| Formula | Space group | Method | Enthalpy of formation [eV atom⁻¹] |
|---|---|---|---|
| Ga5N4As | R3m | r²SCAN+SOC | -0.4 |